DFT results

compound  space group  case  method  remark  electron affinity χ [eV]  lab value
orthorhombic ZrGeTe4(110) surface  Cmc2_1  11.6 Å thin film  PW91  -  4.12  -
wurtzite InSb  P63mc  (11-20) surface, 9.2 Å film  DFT-PBEsol  -  3.79  InSb (cubic, F-43m): electron affinity = 4.59 eV
α-cristobalite-like carbon dioxide(001) surface  -  7.1 Å thin film  DFT-PBE  -  3.71  -
4H-zinc(II) selenide(10-10) surface  P6_3mc  3.4 Å thin film  DFT-r2SCAN  -  3.35  ZnSe (cubic, F-43m): electron affinity = 4.09 eV
monoclinic magnesium metagermanate(100) surface  C2/m  11.6 Å thin film  DFT-PBEsol  -  5.17  -
WZ aluminium arsenide(11-20) surface  -  10.0 Å thin film  DFT-PBEsol  -  3.98  AlAs (zincblende, F-43m): electron affinity = 3.5 eV (298 K)
monoclinic Sn2GeSi(001) surface  C2/m  hydrogen-terminated film, 22.5 Å thick  DFT-PBE  -  4.27  -
GaN  -  (110) film, about 8 Å thick, with In for the outermost Ga  DFT-r2SCAN  -  4.39  -
B3 aluminium phosphide(110) surface  -  3.9 Å thin film  DFT (LDA)  -  4.01  -
tetragonal Hf2SrBaO6(100) surface  I-42m  11.7 Å thin film  DFT-PBE  -  2.13  -
monoclinic MoWS3Se  Cm  two-dimensional crystal, 1 ML  rev-vdW-DF2  doubtful  4.31  -
α-tin(II) sulfide(010) surface  Pnma  8.0 Å thin film  DFT-PBE  -  4.00  SnS (Pnma): electron affinity = 3.65 eV (single crystal, 300 K, XPS and IPES)
trigonal PtSeTe  P3m1  two-dimensional crystal, 1 ML  DFT (LDA)  doubtful  3.97  -
rhombohedral magnesium germanium nitride(11-20) surface  R-3m  8.9 Å thin film  HSE06@PBE  -  3.48  -
orthorhombic Y4SeSTe4(100) surface  Imm2  4.4 Å thin film  DFT-r2SCAN  -  4.98  -
MgHgSe2  R3m  (11-20) surface, 8.6 Å film  DFT-r2SCAN  -  4.33  -
trigonal SnSiGe2(11-20) surface  P3m1  hydrogen-terminated film, 6.2 Å thick  DFT-PBE  -  3.26  -
tetragonal lead(IV) fluoride  I4/mmm  two-dimensional crystal, 1 ML  r2SCAN+D3(BJ)  -  7.73  -
monoclinic AlIn2ScN4(010) surface  Cm  3.4 Å thin film  DFT-PBEsol  -  3.05  -
tetragonal Ag2KAsO4(100) surface  I-42m  14.7 Å thin film  DFT-r2SCAN  -  4.53  -
SnTiS4  -  (110)-oriented slab, thickness: approx. 8 Å, indexing: ordered cell, substitution: Se for outermost S  DFT-HSE06  -  5.23  -
wurtzite boron nitride(10-10) surface  -  6.6 Å thin film  DFT-PBE  -  1.23  BN (cubic, F-43m): electron affinity = -0.3 eV
theta-aluminium oxide(100) surface  -  11.5 Å thin film  DFT-PBEsol  -  2.66  Al2O3 (phase not stated): electron affinity = 1.35 eV
orthorhombic BaCsI3(010) surface  Pnma  5.2 Å thin film  DFT-PBEsol  -  2.28  -
α-gallia(0001) surface  R-3c  11.2 Å thin film  DFT-PBEsol  -  4.09  Ga2O3 (β): electron affinity = 4 eV (bulk)
rhombohedral ZnMgO2(11-20) surface  R-3m  6.1 Å thin film  DFT (LDA)  -  4.38  -
AlTaO4  C2/m  (001) surface, 6.2 Å film  PBE0@PBE  -  1.61  -
BiSbSTe2  C2/m  (010) surface, 8.4 Å film  DFT-PBEsol  -  4.10  -
RbGaF4  I-4m2  (100) surface, 11.1 Å film  DFT-PBE  -  3.29  -
CdBiO2Cl  P21/m  sheet, 2 layers  PBE0@PBE  -  3.50  -
monoclinic Zn2CdSSe2(010) surface  Cm  6.1 Å thin film  HSE06@PBE  -  3.71  -
β-lutetium disilicate(110) surface  -  5.3 Å thin film  DFT-PBE  -  2.81  -